Calculated properties

Compound  Space group  System  Method  Remark  Substitution energy [eV]
HfWSi  Pnma  Re substituting for W, 1 in 8  DFT (LDA)  doubtful: it includes the strain energy of another functional's geometry  0.00